First-principles data

We ran MACE-MPA-0 (machine-learned potential) on SrBaAsI in R3m (-0.8% biaxial strain parallel to (11-20)) and found that its lowest zone-center optical phonon frequency (negative if imaginary) is 53.24 cm^-1.
We ran r2SCAN0 on TiLa<sub>2</sub>SrO<sub>6</sub> in C2/m and found that its theoretical bandgap is 5.8 eV.